First-principles data

tetragonal La4ZnCdAs8 (I-42m), +1.5% strain applied along the [100] axis
functional: PBEsol
density of states within about 0.4 eV of the Fermi level: 0.286 states/eV per atom
energy relative to the unstrained cell: 2.087 meV/atom
uniaxial stress, positive in tension: 1.861 GPa

tetragonal MnFeIr2Co2In2 (P-4m2), ordered, space group P-4m2, 100% unlike pairs
functional: r2SCAN
lattice constant a: 4.353 Å
lattice constant c: 6.157 Å
density: 12.00 g/cm³
mean distance to the nearest neighbour: 2.655 Å

hexagonal TiSiC2 (P6_3mc), [0001]–[11-20] shear strain: +1.2%
functional: PBEsol
remark: without LO-TO splitting
highest zone-center phonon: 791 cm-1

tetragonal Cs2SnBr4I2 (I4/mmm)
functional: r2SCAN
bulk modulus: 11 GPa